DFT results

Compound  Space group  Case  Method  Remark  Result
pyrrole adsorbed on amorphous SiO2 with 4.1 F per nm²  -  coverage 0.69 per nm², intact  rev-vdW-DF2//r2SCAN+rVV10  not checked against measurements; one small patch, and a learned potential made the glass; the surface is metastable, as it has a lower form  adsorption energy, negative when adsorption is favourable -0.43 eV
amorphous Al2O3 with 7.2 OH groups/nm²  -  N atom (in C6H19AlN3; bonded to 2 C and Al; accepting an H bond from O) of reacted Al(NMe2)3 (turned into C6H19AlN3 (with H from the slab, on Al and O)), coverage 0.90 per nm²  HSE06 ΔSCF on r2SCAN+rVV10 geometries  not checked against measurements; one small patch, and a learned potential made the glass; the surface is metastable, as it has a lower form; other products may be lower  N 1s XPS chemical shift from N bound to 2 C and one Al in gas-phase Al[N(CH3)2]3 -0.03 eV
fivefold site of GaF3(01-12)  -  ligand transfer F* + Hacac → acac* + HF, which hands acac to a top Ga atom (originally bonded to 5 F), 2.01 nm² cell  RPBE//r2SCAN+rVV10  not checked against measurements  E_ads before reaction (negative = bound) -0.79 eV; overall reaction energy, separated reactants to separated products -0.01 eV; ΔE_r between separated reactants and separated products, surface in its lowest-lying structure found -0.17 eV
interstitially incorporated Y in amorphous TiN  -  relaxed from the largest voids, mean over sites  r²SCAN  not checked against measurements; a learned potential made the glass; the glass settled further at some sites  insertion energy relative to bulk Y -1.06 eV
MoSi2  I4/mmm  suspended 0.58 nm diameter [110]-oriented nanowire, 9 atoms per repeat, as Mo3Si6  r²SCAN  -  fraction of bulk bonds broken in the ideal cut (bond cutoff 3.13 Å) 47 %; share of atoms with fewer nearest neighbours than in the bulk (ideal cut) 100 %
surface reaction CH3C(CH3)OH_ads → CH3C(CH2)OH_ads + H_ads on single-crystal Cu(111)  -  -  harmonic transition-state theory on optB88-vdW//rev-vdW-DF2  the same calculation in rev-vdW-DF2 missed its lab check on barriers  lg(k_fwd/s⁻¹) at 200 °C 10.4; lg(k_fwd/s⁻¹) at 300 °C 11.1; lg(k_fwd/s⁻¹) at 400 °C 11.6; log10 of the backward rate constant in site⁻¹ s⁻¹ at 300 °C and unit coverages 7.8
MgO  Fm-3m  vacancy of Mg, charge 0, spin 1, about D4h symmetry, nucleus: Mg with 6 O at 2.04 to 2.14 Å, 2.14 Å from the atom with the most spin, mean of 8 alike  r2SCAN on HSE06 geometries  HSE06, which gave the structure, may spread the hole too far  ²⁵Mg quadrupolar coupling constant C_Q 2.26 MHz; spin-up minus spin-down electron count in the atom's Voronoi cell -0.005 electrons
gaseous SiH(NMe2)  -  name: (dimethylamido)hydridosilicon  ωB97M-V//ωB97X-D3(BJ)  more diffuse functions might bind the anion more; the ion is at best metastable  proportion of Si 3p character in the extra electron's orbital in the optimised anion structure 82 %; proportion of N 2p character in the extra electron's orbital in the optimised anion structure 8 %; contribution from outside the free atoms' occupied shells to the extra electron's orbital in the optimised anion 7 %; RMS radius of the excess-electron orbital in the relaxed anion 2.5 Å
AuNaSn  Pnma  r2SCAN structure, axes b < a < c  LAK + Boltzmann transport with a constant mean free path  the same calculation in r2SCAN missed its lab check  apparent carrier conc. n_Hall at 295 K (from magnitude of avg. R_H) 2.68 ×10²² cm⁻³; Hall-effect mobility at 295 K per nm of carrier mean free path 0.914 cm²/(V s)
amorphous oxide with a metal composition of In:Ga:Zn = 1:3:6  -  O atom (neighbours Zn at 1.96 Å (which has 3 O), Zn at 1.96 Å (4 O), Zn at 1.98 Å (4 O), Zn at 2.14 Å (5 O); 3.2 Å from the defect) at an O vacancy holding one H (charge 0; as H on metal; the missing O was bonded to 1 In, 1 Ga and 2 Zn; nearest metals Zn at 1.7 Å, Zn at 1.9 Å, Ga at 2.2 Å, In at 2.3 Å and Zn at 2.8 Å)  r²SCAN  not checked against measurements; a learned potential made the glass; it may ionize in a larger cell; this form is never the stable one in HSE06  ¹⁷O a_iso -75.5 MHz; ¹⁷O hyperfine principal value (smallest in magnitude) -66.4 MHz; ¹⁷O HFC tensor principal value of intermediate magnitude -66.7 MHz; principal ¹⁷O HFCC (largest in magnitude) -93.5 MHz
non-crystalline InGaZnO4  -  O atom (bonded to 3 In and 1 Zn; 2.53 Å from the defect) at an O vacancy holding one H (charge -1; as H on metal; the missing O was bonded to 3 In and 1 Zn; nearest metals Zn at 1.7 Å, In at 2.0 Å, In at 2.3 Å, In at 2.3 Å and Zn at 3.0 Å)  HSE06 on r2SCAN geometries  such values missed their lab check; a learned potential made the glass; it may ionize in a larger cell; metals trap two of the electrons, and in HSE06 such forms are almost never as stable as charge +1; the sign means little, as η is near 1  NQCC C_Q for ¹⁷O 2.03 MHz
the gas-phase ion-pair formation e⁻ + 2-C4F8 → CF3CFCCF3⁺ (rearranged) + F⁻ + e⁻  -  parent molecule: (E)-octafluoro-2-butene  B2GP-PLYP-D3(BJ)//ωB97X-D3(BJ)  not checked against measurements  thermodynamic threshold energy at 0 K 9.81 eV
hydrogen interstitial in a-In2O3  -  charge -1, with H bonded to In at 1.75 Å, In at 2.26 Å, and 2.33 Å from the nearest O  r²SCAN  a learned potential made the glass; this method's wavenumbers just missed their lab check  largest harmonic wavenumber of the hydrogen vibrations 1719 cm-1; Q_B(H) -0.43 e
reaction AlH(N(CH3)2)2* → AlH(N(CH3)2)* + N(CH3)2* on Al/Ni-terminated NiAl(110)  -  -  RPBE//rev-vdW-DF2  -  energy barrier for the surface reaction from the adsorbed initial state 0.97 eV; saddle-point energy with respect to the gaseous reactant -0.20 eV
monoclinic HfO2  P21/c  lanthanum dopant on a hafnium site, charge +2, spin 3/2, about C1 symmetry, nucleus: O with 3 Hf at 2.13 to 2.28 Å and 1 O at 2.37 Å, with the most spin  HSE06  a lower, rearranged state exists  integrated p spin density inside the atomic PAW sphere 0.650 electrons
wurtzite GaN  P63mc  nitrogen on the gallium site, charge -1, spin 1/2, about Cs symmetry, nucleus: Ga with 4 N at 1.86 to 1.97 Å, 3.45 Å from the atom with the most spin  r2SCAN on HSE06 geometries  -  ⁶⁹Ga quadrupole coupling constant -25.9 MHz; spin-up minus spin-down electron count in the atom's Voronoi cell 0.001 electrons